Computed values

orthorhombic WRh2 (Immm, #71) by HSE → K_0 317 GPa
orthorhombic IrPTe (Pca21, #29) by PET-MAD-S 1.6 (machine-learned potential) → K_0 145 GPa
CaAu4P2 (R-3m) by GGA-PBEsol → K_0 91 GPa
cubic Zr2AgGa (Fm-3m, #225) by GGA-PBEsol → K_0 124 GPa
monoclinic Sn4PbGeS2Te4 (Cm, #8) by r²SCAN → K_0 28 GPa
orthorhombic Be2PN3 (Cmc21, #36) by GGA-PBEsol → K_0 226 GPa
trigonal Cu3AlNi2 (P3m1, #156) by GGA-PBEsol → K_0 168 GPa
tetragonal CdHg2SeTe2 (I-4m2, #119) by PBEsol+SOC → K_0 45 GPa
hexagonal CaCdNH (P63mc, #186) by PBEsol+D3(BJ)-ATM → K_0 72 GPa
tetragonal Sr2GaO3H (I4mm, #107) by GGA-PBEsol → K_0 101 GPa
tetragonal Pd2SSe (P-4m2, #115) by r²SCAN → K_0 100 GPa
trigonal CuAsSe (P-3m1, #164) by PET-OMat-S (machine-learned potential) → K_0 64 GPa
tetragonal CaMg2NP (P4/mmm, #123) by PET-OMAD-S (machine-learned potential) → K_0 82 GPa
tetragonal Y2PtN2 (I4/mmm, #139) by GGA-PBEsol → K_0 167 GPa
orthorhombic Cs3RbNi2O4 (Amm2, #38) by GGA-PBEsol → K_0 26 GPa
monoclinic Al2HfO5 (C2/c, #15) by SevenNet-0 (machine-learned potential) → K_0 191 GPa
cubic ZrAgIn (F-43m, #216) by HSE → K_0 99 GPa
MgZr3C (Pm-3m) by PET-MAD-S 1.6 (machine-learned potential) → K_0 118 GPa
Ca4AgAu3P4 (Imm2) by PET-MAD-S 1.6 (machine-learned potential) → K_0 69 GPa
tetragonal Sr4NiPtZn2N2 (I4/mmm, #139) by PET-OMat-S (machine-learned potential) → K_0 58 GPa
KAgSnCl6 (P312) by LDA → K_0 21 GPa
tetragonal ScNi2Si2 (I4/mmm, #139) by PET-OMAD-S (machine-learned potential) → K_0 148 GPa
hexagonal Hf6Se5S (P-62m, #189) by GGA-PBEsol → K_0 141 GPa
cubic SrGa2O4 (Fd-3m, #227) by GGA-PBEsol → K_0 146 GPa
orthorhombic Rb3KI4 (Cmmm, #65) by GGA-PBEsol → K_0 11 GPa
SnPtS4 (Imma) by GGA-PBEsol → K_0 45 GPa
monoclinic Cd3AsBr2Cl (Pm, #6) by PET-OMAD-S (machine-learned potential) → K_0 15 GPa
CsRbKSb (F-43m) by PET-OMat-S+D3(BJ) (machine-learned potential) → K_0 14 GPa
tetragonal IrPt3 (P4/mmm, #123) by PET-OMAD-S (machine-learned potential) → K_0 285 GPa
hexagonal AgCu2Ga (P-6m2, #187) by PET-OMAD-S (machine-learned potential) → K_0 121 GPa
cubic MgHfIrRh (F-43m, #216) by GGA-PBEsol → K_0 187 GPa
tetragonal EuCuGe3 (I4mm, #107) by GGA-PBEsol → K_0 80 GPa